According to PBE, InGa$_5$AsSb$_5$ (Cm) has an E$_{form}$ of -0.16 eV atom⁻¹.
According to SevenNet-l3i5 (machine-learned potential), ZrWMo$_2$N$_4$ (P$\bar{3}$m1) has an E$_{form}$ of -0.56 eV atom⁻¹.
According to PET-OMAD-S (machine-learned potential), Ga5InAs6 (Pmm2) has an E$_{form}$ of -0.28 eV atom⁻¹.
According to LDA, Mg$_3$FeTe$_4$ (P$\bar{4}$m2) has an E$_{form}$ of -0.49 eV atom⁻¹.
According to MACE-MPA-0 (machine-learned potential), ordered Ga$_{1.5}$Al$_{0.5}$O$_3$ (Cm) has an E$_{form}$ of -2.30 eV atom⁻¹.
According to rev-vdW-DF2, NbW$_2$SnSi$_5$ (Cm) has an E$_{form}$ of -0.08 eV atom⁻¹.
According to r2SCAN, MgGe$_2$Sn$_3$O$_6$ (P4mm) (remark: doubtful: it includes the strain energy of another functional's geometry) has an E$_{form}$ of -1.46 eV atom⁻¹.
At the PET-OMat-S (machine-learned potential) level, InAl$_2$P$_2$As (P3m1) shows an E$_{form}$ of -0.42 eV atom⁻¹.
According to SevenNet-l3i5 (machine-learned potential), Cu8S7Se (P3m1) has an E$_{form}$ of -0.18 eV atom⁻¹.
Measurements on LiTaO3 (hexagonal, R3c) find a formation enthalpy of -1419.2 kJ/mol (298 K). According to MACE-MPA-0 (machine-learned potential), LiTaO$_3$ (Cmcm) has an E$_{form}$ of -2.71 eV atom⁻¹.
At the PBE+rVV10L level, TiTa$_2$NbCo$_8$ (R3m) (remark: doubtful: it includes the strain energy of another functional's geometry) shows an E$_{form}$ of -0.23 eV atom⁻¹.
According to PET-OMAD-S (machine-learned potential), TiSiC2 (P3m1) (P3m1 order with 25% unlike pairs) has an E$_{form}$ of -0.13 eV atom⁻¹.
At the PET-MAD-S 1.6 (machine-learned potential) level, ordered Si$_{0.5}$Ge$_{0.375}$Sn$_{0.125}$ (R3m) shows an E$_{form}$ of 0.07 eV atom⁻¹.
At the r2SCAN+rVV10 level, K$_2$LiLuCl$_6$ (R$\bar{3}$m) (remark: doubtful: it includes the strain energy of another functional's geometry) shows an E$_{form}$ of -2.40 eV atom⁻¹.
Measurements on AlN (P63mc) find a formation enthalpy of -76.5 kcal/mol, or -1.66 eV/atom (298 K). According to RPBE, AlN (P$\bar{6}$m2) has an E$_{form}$ of -0.60 eV atom⁻¹.
According to r2SCAN, Ca3O2Se (P-3m1) has an E$_{form}$ of -2.74 eV atom⁻¹.
At the SevenNet-0+D3(BJ) (machine-learned potential) level, MgSiNSb (P3m1) (remark: doubtful: it relaxed to a cell whose proportions differ from the given one's by over 8%) shows an E$_{form}$ of -0.39 eV atom⁻¹.
According to PBE, Cd$_2$ZnS$_2$Se (P3m1) has an E$_{form}$ of -0.64 eV atom⁻¹.
At the WC level, RuPd$_2$Pt$_3$Si$_3$ (Amm2) (remark: doubtful: it includes the strain energy of another functional's geometry) shows an E$_{form}$ of -0.62 eV atom⁻¹.
According to r2SCAN+SOC, W$_2$MoSi$_6$ (C2/m) has an E$_{form}$ of -0.35 eV atom⁻¹.
At the PBE level, TiPdSi$_2$ (Pmc2$_1$) shows an E$_{form}$ of -0.49 eV atom⁻¹.
At the MACE-MPA-0 (machine-learned potential) level, Pt$_3$ZnO$_6$ (Cmmm) shows an E$_{form}$ of -0.84 eV atom⁻¹.
At the PBE+U level, Sr$_3$CrO$_4$F (I4/mcm) shows an E$_{form}$ of -2.99 eV atom⁻¹.
According to LDA, Ba$_3$Ca$_3$InBiO$_2$ (P$\bar{4}$m2) has an E$_{form}$ of -1.63 eV atom⁻¹.
At the RPBE level, Sr$_2$TiBiO$_6$ (Fm$\bar{3}$m) (remark: doubtful: it includes the strain energy of another functional's geometry) shows an E$_{form}$ of -2.25 eV atom⁻¹.
At the PBE+U level, Ca$_3$MnCr$_2$O$_8$ (P2$_1$) shows an E$_{form}$ of -2.64 eV atom⁻¹.
According to PET-MAD-S 1.6 (machine-learned potential), Ge$_7$C (Amm2) has an E$_{form}$ of 0.40 eV atom⁻¹.
At the SevenNet-0 (machine-learned potential) level, ordered CoGe$_{0.25}$Si$_{0.75}$ (Pmc2$_1$) shows an E$_{form}$ of -0.48 eV atom⁻¹.
At the LDA level, ordered GaSe$_{0.5}$S$_{0.5}$ (P$\bar{6}$m2) (remark: doubtful: it includes the strain energy of another functional's geometry) shows an E$_{form}$ of -0.62 eV atom⁻¹.
According to PBEsol, Ag3SnP7 (P21/m) has an E$_{form}$ of -0.08 eV atom⁻¹.
At the PW91 level, Sc$_5$InN$_6$ (C2/m) (remark: doubtful: it includes the strain energy of another functional's geometry) shows an E$_{form}$ of -1.58 eV atom⁻¹.
According to PBEsol, Pb$_2$SnTaO$_6$ (P4/mmm) has an E$_{form}$ of -1.80 eV atom⁻¹.